DFT results

Task: estimate the r2SCAN+rVV10 result for the (010) surface of Mg2CdSe3 [Cc].
Answer: surface energy γ 0.56 J/m2

Q: What does r2SCAN+rVV10 give for Cd4ZnSe5 [R3m]?
A: The volumetric mass density is 5.56 g/cm^3, the formation energy with respect to competing phases is 17 meV per atom and the E_coh per atom is 2.77 eV per atom.

Q: What does HSE06 give for LaCO [C2/m, no. 12]?
A: The HSE06 conduction-band complexity factor is 3.3, the minimum eigenvalue of the electron effective mass tensor at the HSE06 level is 0.59 m0, the maximum eigenvalue of the electron effective mass tensor at the HSE06 level is 20.73 m0, the HSE06 minimum direct CB1–CB2 splitting near the CBM is 0.81 eV, the assured electron complexity factor (HSE06) is 2.9 and the assured electron density-of-states effective mass (HSE06) is 2.84 m0.

Task: estimate the r2SCAN result for Sr₈Nb₈O₂₄N [Pmmm, no. 47] (treated as non-magnetic).
Answer: formation enthalpy -3.03 eV per atom

Task: estimate the r2SCAN+rVV10 result for Ba₃Nb₂S₇ [I4/mmm, no. 139].
Answer: formation enthalpy -1.87 eV per atom

Q: What does r2SCAN give for the (202̄1) surface of h-ZrRuP?
A: The surface energy γ is 1.86 J/m2.

Task: estimate the r2SCAN+D4 result for Nb₂SiTe₄ [P1̄, no. 2].
Answer: bulk elastic modulus 37 GPa

Task: estimate the r2SCAN result for the (110) surface of Zr₂AuSb₃ [P4̄m2, no. 115].
Answer: surface energy γ 0.97 J/m2